Within r2SCAN, a neutral vacant indium site (Va_In) in ZnInF5 (zinc indium fluoride) (space group #15) (28-site supercell) is found to have a total magnetic moment per cell of 3 μ_B and a maximum site-projected spin moment of 0.465 μ_B.